Calculated properties

At the GGA-PBEsol level, a (0001) film of Pt2Ga3 (about 10 Å thick, with Al for the outermost Ga) shows a mean nearest-neighbour distance of 2.562 angstrom, a geometric thickness (center to center of the outermost atoms) of 8.669 angstrom and a distance from a substituent to the closest unsubstituted atom of the slab of 2.573 angstrom. At the LDA level, ZrGa3 [I4/mmm] shows a theoretical E$_g$ of 0.00 eV.